DFT results

Calculations on the recoil ejection of HCl from the surface of amorphous SiO2 with free surface OH in reconstructed form, with HCl added at 2.8 per nm² (non-covalently held HCl, kicked as one body along the outward surface normal, Cl depth 1.35 Å from the topmost atom, 1.45 nm² cell, 0 K) with r2SCAN molecular dynamics (remark: not checked against measurements; a learned potential made the glass) yield an estimated outward kinetic energy of the ejected HCl after a recoil of 0.7143 eV of 0.04 eV, an estimated outward kinetic energy of the ejected HCl after a recoil of 0.7788 eV of 0.13 eV and an estimated outward kinetic energy of the ejected HCl after a recoil of 1.298 eV of 0.68 eV.